{"formula": "MoSi2P4", "sg": "R3m", "xc": "DFT-r2SCAN", "calculated E_g [eV]": 0.85}
{"formula": "Na3TlLa3YSe8", "sg": "R-3m", "xc": "DFT-r2SCAN", "magnetic moment per atom [μB per atom]": 0.00}
{"formula": "Mn4Rh3Pd2Cd3", "sg": "P4/mmm", "xc": "DFT-r2SCAN", "Wulff-shape surface energy Σγ_hkl A_hkl/ΣA_hkl [J/m²]": 1.08, "surface area fraction of the dominant form on the equilibrium crystal shape [%]": 47, "particle flatness (Wulff model)": 2.14, "degree of elongation of the equilibrium particle shape": 1, "sphericity of the Wulff shape": 0.84, "formation energy ΔE_f for a 5 nm crystallite [eV per atom]": -0.214}
{"formula": "Ca2MgMoO6", "sg": "No. 14", "case": "(0 1 0) slab", "xc": "DFT-PBEsol", "surface energy γ [J/m²]": 1.05}